formula	space group	system	functional	result
Pb2NbTiO6	P4/mmm	+3% uniaxial strain along [110]	DFT (LDA)	net spin moment 0.00 μB/atom
GeSi2	No. 74	1.5 GPa	GFN1-xTB (tight binding)	average volume per atom 22.3 Å³/atom